Simulation summary

formula	case	functional	remark	result
clean (001)-oriented C54 TiSi$_{2}$ surface	F atom (bonded to W; F-W 1.90 Å) of intact adsorbed WF6, coverage 0.64 per nm²	RPBE ΔSCF on r2SCAN+rVV10 geometries	its lab check passed, but had no case like this; the thin slab distorts; the surface is metastable, as it has a lower form; at best metastable, as a reacted form is lower	BE(F 1s) relative to the Fermi edge with single-line experimental calibration 682.93 eV
the gas-phase dissociative electron attachment e⁻ + CH3CHFCH3 → CH3CHFCH2 + H⁻	parent molecule: 2-fluoropropane	r2SCAN-D4//ωB97X-D3(BJ)	not checked against measurements	0 K thermochemical threshold energy 3.47 eV
a free-standing (0001) film of 2 cation layers cut from wurtzite (P63mc) GaN	2×2 cell, with 3 × (F⁻ added on the positive face and H⁺ added on the negative face) per 35 Å² cell	PBEsol on r2SCAN+rVV10 geometries	not checked against measurements; sensitive to the arrangement of H	vacuum level difference between the polar faces (positive minus negative) 2.97 eV
gas-phase reaction [AlH2Me]2 → 2 AlH2Me	-	ωB97M-V//PBE0-D3(BJ)	not checked against measurements	ΔH$_{diss}$ at 298 K 140.3 kJ mol⁻¹; Gibbs free energy change of the reaction at 298 K and 1 bar 93 kJ mol⁻¹; Gibbs free energy change of the reaction at 500 K and 1 bar 60 kJ mol⁻¹; Gibbs free energy change of the reaction at 700 K and 1 bar 29 kJ mol⁻¹